Simulation summary

Calculations on LaPtBr (P-3m1) with vdW-DF3-opt1 yield a mean atomic volume of 29.0 Å3/atom.
Calculations on H6O2ICl (R3m) with LDA (remark: doubtful: it relaxed to a cell whose proportions differ from the given one's by over 8%) yield a mean atomic volume of 12.4 Å3/atom.
With r2SCAN+SOC, we obtain for Rb2PdF3Br (Amm2) a mean atomic volume of 22.6 Å3/atom.
With HSE, we obtain for CsVBr6 (C2/m) a mean atomic volume of 38.7 Å3/atom.